DFT results

compound	case	functional	remark	mean Br-La ICOHP (added Br bonded to 3 La) [eV]	mean Br-La bond order ICOBI (added Br bonded to 3 La)
initially bare hexagonal La2O3(0001), after replacing 0.8 O per nm² by 2 Br each	1.20 nm² cell	r2SCAN+rVV10	from a provisional projection	-1.94	0.34